DFT results

crystal & case & theory & theoretical band gap E$_{g}$ [eV] & measured \\
\hline
wurtzite boron monophosphide & -1% biaxial strain in the (0001) plane & LDA & 0.6 & unstrained BP (zincblende, F-43m): band gap 2.1 eV (300 K) \\